Simulation summary

crystal, space group, system, functional, remark, result
Sc6ZnBi2, P-62m, "(10-10) slab, 6.7 Å thick film", GGA-PBEsol, -, work function φ 3.50 eV
perovskite Ti3AlC, -, "scandium at the titanium position (Sc_Ti), sublattice concentration 1/24", AM05, doubtful: it includes the strain energy of another functional's geometry, energy of substitution 0.32 eV
Sr5Ge2Sb, Fmmm, "neutral Sb-on-Ge antisite, 32-atom cell", rev-vdW-DF2, -, density of states within about 0.4 eV of the Fermi energy 0.371 states/eV per atom
CdHg4SeS4, P1, -, BEEF-vdW, -, formation energy -0.18 eV atom⁻¹
ordered Sc0.2In0.8N, Cm, "(010) slab, 7.0 Å thick film", HSE, -, average nearest-neighbor distance 2.072 Å; film thickness t from the outermost nuclear positions 5.390 Å; closest atom–atom distance 1.980 Å
Au3CuIn, P21/c, "(110) slab, 8.7 Å thick film", GGA-PBEsol, -, work function φ 4.77 eV
KPdH, Cmcm, -, r²SCAN, -, formation energy -0.27 eV atom⁻¹
RhGe, Pnma, "(001) surface, 9.7 Å film", r²SCAN, doubtful: it includes the strain energy of another functional's geometry, surface energy 1.72 J/m2
Nb4TaAlMo2, P4/mmm, -, LDA, -, density of states within about 0.4 eV of the Fermi energy 0.817 states/eV per atom
NbPtSeSTe2, -, ultrathin sheet, LDA, -, density of states within about 0.4 eV of the Fermi energy 0.501 states/eV per atom; alloy formation energy referenced to the corresponding NbPtSe2Te2 and NbPtS2Te2 sheets 4.554 meV atom⁻¹
Fe3CoPt2Ni2, Pmmm, "neutral vacancy on the nickel sublattice (V_Ni) (next to 8 Fe and 4 Pt), supercell of 32 atoms", GGA-PBEsol, -, density of states within about 0.4 eV of the Fermi energy 0.914 states/eV per atom; spin polarisation in the vicinity of the Fermi level -33.26 %; net spin magnetic moment per cell 47.55 Bohr magnetons; maximum local spin moment 2.894 Bohr magnetons
FeSeO4, Pmn21, -, HSE12, not the ground state, net magnetization 0.67 μB/atom
YZrGe, P4/nmm, "(100) slab, 8.3 Å thick film", GGA-PBEsol, -, density of states within about 0.2 eV of the Fermi energy 1.041 states/eV per atom
ordered Sc0.5In0.5N, Pmmm, "neutral vacancy on the nitrogen sublattice (V_N) (next to 6 Sc), 24-atom host supercell, chemical potentials taken from the elemental phases", GGA-PBEsol, -, defect formation energy 4.30 eV
Ba2HfS4, P21/m, "neutral S vacancy (site 3 of 3), 28-atom cell, from the pure elements", r²SCAN, -, defect formation energy 4.78 eV
Hf2InB2, Cmmm, "(110) surface, 6.1 Å film", r²SCAN, -, work function φ 3.65 eV
TiGaF5, C2/c, "La substituting for Ti, 1 in 4", HSE, doubtful, calculated max. energy gap near EF 2.342 eV
Nb4N5, I4/m, "phosphorus at the nitrogen position (P_N) (5-fold site), sublattice concentration 1/20", GGA-PBEsol, -, density of states within about 0.4 eV of the Fermi energy 0.262 states/eV per atom
Mg4YAg, Pmma, "(001) surface, 15.3 Å film", GGA-PBEsol, -, surface energy 1.01 J/m2
NbIr, P4/mmm, "Ba substituting for Nb, 1 in 16", GGA-PBEsol, -, energy of substitution 4.44 eV
IrAu2Zn5, C2/m, -, vdW-DF2, -, density of states within about 0.4 eV of the Fermi energy 0.287 states/eV per atom
Na2LiRhH6, Fm-3m, "(110) slab, 7.6 Å thick film", GGA-PBEsol, -, ionisation energy 5.41 eV
Ti2Ag, I4/mmm, "silicon at the silver position (Si_Ag), sublattice concentration 1/9", BLYP, -, density of states within about 0.4 eV of the Fermi energy 0.953 states/eV per atom
ZrSnS2Te2, Pm, "ultrathin sheet, layer count 1", rVV10, -, calculated electronic band gap 0.00 eV